DFT results

1. trigonal Bi3Ge6MoO18 [P3, #143]: r2SCANh calculated lowest direct bandgap 3.13 eV, crystal density 5.92 g/cc, E_compound − E_competing phases 101 meV atom⁻¹
2. triclinic BaK2Br6 [P-1, #2]: r2SCAN+rVV10 enthalpy of formation -1.71 eV per atom